{"compound": "IrPd2Ag", "space_group": "R-3m", "method": "DFT-r2SCAN", "heat of formation [eV/atom]": 0.07}
{"compound": "YPd3O4", "space_group": "Pm-3n", "method": "DFT-PBEsol", "shear modulus [GPa]": 37, "elastic modulus (E) [GPa]": 106}